Calculated properties

With r2SCAN, we obtain for tetragonal Ba2InO3Br (P4/nmm, no. 129) an isochoric specific heat capacity (298 K) of 0.303 kJ/(kg K).